Computed values

amorphous Cu66Ni19P15; DFT-r2SCAN (remark: a learned potential made the glass; this method failed its lab check); κ_e + κ_ph at room temperature 6.60 W/mK; thermal conductivity (electronic, 300 K) 5.84 W/mK; vibrational thermal conductivity κ_vib (300 K) 0.76 W/mK
amorphous Ti–Ta–Cu (55 at.% Ti, 30 at.% Ta and 15 at.% Cu); DFT-r2SCAN (remark: a learned potential made the glass; some cells are partly ordered; this method failed its lab check); κ_e + κ_ph at room temperature 5.09 W/mK; thermal conductivity (electronic, 300 K) 4.53 W/mK; vibrational thermal conductivity κ_vib (300 K) 0.56 W/mK
amorphous Zr–W–Si (67 at.% Zr, 21 at.% W and 12 at.% Si); DFT-r2SCAN (remark: a learned potential made the glass; this method failed its lab check); κ_e + κ_ph at room temperature 5.08 W/mK; thermal conductivity (electronic, 300 K) 4.57 W/mK; vibrational thermal conductivity κ_vib (300 K) 0.51 W/mK
amorphous W–Pd–N (56 at.% W, 5 at.% Pd and 39 at.% N); DFT-r2SCAN (remark: a learned potential made the glass; this method failed its lab check); κ_e + κ_ph at room temperature 3.40 W/mK; thermal conductivity (electronic, 300 K) 2.87 W/mK; vibrational thermal conductivity κ_vib (300 K) 0.52 W/mK
amorphous Ca–Ti–Zr–Ni (54 at.% Ca, 21 at.% Ti, 18 at.% Zr and 7 at.% Ni); DFT-r2SCAN (remark: a learned potential made the glass; the alloy has partly unmixed; this method failed its lab check); κ_e + κ_ph at room temperature 5.03 W/mK; thermal conductivity (electronic, 300 K) 4.62 W/mK; vibrational thermal conductivity κ_vib (300 K) 0.41 W/mK
amorphous Ti39Al30W25Ta6; DFT-r2SCAN (remark: a learned potential made the glass; some cells are partly ordered; this method failed its lab check); κ_e + κ_ph at room temperature 4.40 W/mK; thermal conductivity (electronic, 300 K) 3.89 W/mK; vibrational thermal conductivity κ_vib (300 K) 0.51 W/mK
amorphous W–Pt–P (74 at.% W, 8 at.% Pt and 18 at.% P); DFT-r2SCAN (remark: a learned potential made the glass; this method failed its lab check); κ_e + κ_ph at room temperature 5.00 W/mK; thermal conductivity (electronic, 300 K) 4.46 W/mK; vibrational thermal conductivity κ_vib (300 K) 0.53 W/mK
amorphous NiPd (atomic ratio Ni:Pd = 70:30); DFT-r2SCAN (remark: a learned potential made the glass; some cells are partly ordered; this method failed its lab check); κ_e + κ_ph at room temperature 13.0 W/mK; thermal conductivity (electronic, 300 K) 12.1 W/mK; vibrational thermal conductivity κ_vib (300 K) 0.87 W/mK